Calculated properties

Formula & Symmetry & Theory & Formation energy [eV per atom] & measured \\
\hline
CrB-type ScSi & Cmcm, #63 & LDA & -0.93 & - \\
NbBr$_{5}$ (niobium bromide) & P-1, #2 & PBE & -0.90 & NbBr5 (monoclinic): formation enthalpy = -556 kJ/mol, or -0.96 eV/atom (298 K) \\